compound; symmetry; system; method; remark; result
RbMgCrF₆ (rubidium magnesium chromium fluoride); P312; (112̄0)-oriented surface, film 5.2 angstroms in thickness; HSE06 hybrid DFT; -; magnetic moment per atom 0.33 μ_B/atom
HgZn2SSe2; Imm2; (010) surface, 4.0 Å film; r2SCAN meta-GGA; -; surface energy σ 0.28 J m⁻²
BaLaTe₂ (barium lanthanum telluride); R3m; neutral lanthanum-on-barium antisite defect, 28-atom host supercell, chemical potentials taken from the elemental phases; DFT (PBEsol); -; formation enthalpy 0.51 eV
intermetallic Co₄Zn(110) slab; I4/m; film 11.8 angstroms in thickness; HSE06 hybrid DFT; doubtful: the run may have ended in a false, metastable or unconverged electronic or spin state; magnetic moment per atom 1.55 μ_B/atom
In₃Al₂P₅ (indium aluminum phosphide); C2; (100)-oriented surface, film 4.5 angstroms in thickness; r2SCAN meta-GGA; -; E_vac − E_VBM 5.70 eV
intermetallic Ti₂In₃Al₃; Pmmm; -; r2SCAN-L; -; average DOS within approximately ±0.4 eV of the Fermi level 0.633 states/eV per atom
intermetallic CoPt₂Ni₄(110) slab; C2/m; film 10.0 angstroms in thickness; r2SCAN meta-GGA; -; magnetic moment per atom 0.85 μ_B/atom
post-perovskite NaZnF3; Cmcm; neutral F vacancy (site 1 of 2), 30-atom cell; mBJ; -; calculated energy gap between occupied and unoccupied states 4.721 eV